Calculated properties

- Heusler InAg2Y (110) surface, 7.3 Å film: HISS near-Fermi-level density of states (DOS, window half-width ≈ 0.2 eV) 0.442 states/eV per atom
- In4N3As in P3m1, (11-20) surface, 7.3 Å film: N12 EA 4.32 eV